Calculated properties

## fluorine interstitial in the subsurface region of PtSi(011) (Si-terminated), axes b < a < c, the most weakly bound atom of an adsorbed layer of 5.1 F atoms/nm² (4 per cell), with the others left on the surface, most stable site 2.37 to 4.73 Å deep
RPBE on rescaled rev-vdW-DF2 geometries results
remark: the same calculation in rev-vdW-DF2 missed its lab check on pure metals
energy relative to F on the surface: 3.95 eV

## subsurface F_i in Mo(100), the most weakly bound atom of an adsorbed layer of 10.1 F atoms/nm² (8 per cell), with the others left on the surface, most stable site 2.15 to 4.3 Å deep
r²SCAN+rVV10 on rescaled rev-vdW-DF2 geometries results
remark: the same calculation in rev-vdW-DF2 missed its lab check on pure metals
energy relative to F on the surface: 5.62 eV

## subsurface interstitial F under the Al-terminated RuAl(100) surface, the most weakly bound atom of an adsorbed layer of 5.6 F atoms/nm² (4 per cell), with the others left on the surface, most stable site 2.15 to 4.3 Å deep
RPBE on rescaled rev-vdW-DF2 geometries results
remark: the same calculation in rev-vdW-DF2 missed its lab check on pure metals; reference state: has an imaginary mode, so a lower structure may lie near
energy relative to F on the surface: 5.20 eV

## interstitial F in the subsurface of Al/Ir-terminated IrAl(110), the most weakly bound atom of an adsorbed layer of 5.9 F atoms/nm² (3 per cell), with the others left on the surface, most stable site up to 2.15 Å deep
RPBE on rescaled rev-vdW-DF2 geometries results
remark: the same calculation in rev-vdW-DF2 missed its lab check on pure metals; a whole plane shifted sideways, so it may depend on the slab's size
energy relative to F on the surface: 5.21 eV